Simulation summary

| Compound | Symmetry | Case | Theory | Remark | Substitution energy [eV] |
|---|---|---|---|---|---|
| cubic intermetallic V7Ni | Im-3m | Co_Ni defect, 1 of 4 replaced | rev-vdW-DF2 | doubtful: it includes the strain energy of another functional's geometry | -0.25 |